Q: What does GLLB-SC give for full-Heusler TaFe2Al [Fm-3m] (at 16 GPa)?
A: The theoretical band gap is 0.83 eV.

Task: estimate the optB88-vdW result for Al3RhRu2 [Cmmm].
Answer: theoretical band gap 0.00 eV

Task: estimate the DFT (LDA) result for ordered In2GeTe0.5S0.5 [I-4].
Answer: formation energy -0.16 eV per atom

Q: What does DFT-PBEsol give for Cd2HgSe3 [Imm2]?
A: The volume is 28.5 Å³ per atom.